DFT results

crystal	system	method	remark	mean out-of-plane polar cation-anion offset in the bulk [Å]
shorted MIM structure with rhodium-terminated RhAl(001) plates and a (001)-oriented P4mm PbZr<sub>0.5</sub>Ti<sub>0.5</sub>O<sub>3</sub> insulator	17 cation planes thick, ending in PbO, ordered alloy, CsCl-type RhAl strained to fit the film, abrupt single-domain model	r2SCAN+rVV10	not checked against measurements	0.42
wurtzite Zn<sub>0.67</sub>Mg<sub>0.33</sub>O(0001) film sandwiched between C-terminated TiC(111) electrodes under short-circuit conditions	8-cation-layer film, minority cations ordered in zigzag chains, rocksalt TiC electrodes strained to the film lattice, monodomain	r2SCAN+rVV10	not checked against measurements	0.61
wurtzite Al<sub>0.67</sub>Sc<sub>0.33</sub>N(0001) capacitor with short-circuited Mo(110) electrodes	8 cation planes thick, ordered alloy with zigzag chains of the rarer cation, bcc Mo strained to fit the film, single domain, with Ti in place of the metal of the electrode's first plane at its top interface, polarized toward the top interface	r2SCAN+rVV10	not checked against measurements	0.50
short-circuited HfN(110)/Hf<sub>0.5</sub>Zr<sub>0.5</sub>O<sub>2</sub>(001)/HfN(110) capacitor with a ferroelectric Pca2_1 film	thickness: 8 cation planes, alloy: ordered, electrodes: HfN (B1) strained to the film, model: abrupt single-domain, P reference: cubic fluorite	r2SCAN+rVV10	not checked against measurements	0.29